Calculated properties

When the (11-20) surface plane of InBiO3 in R3c (8.8 Å film) is calculated with hybrid DFT (HSE06), the mean distance to the nearest neighbour is 2.094 Å, the distance between the film's outermost nuclei is 7.978 Å and the shortest distance between two atoms is 2.034 Å. When the (10-10) surface plane of AuPt in P63/mmc (12.1 Å film) is calculated with DFT (r2SCAN), the mean distance to the nearest neighbour is 2.761 Å, the distance between the film's outermost nuclei is 10.11 Å and the shortest distance between two atoms is 2.724 Å.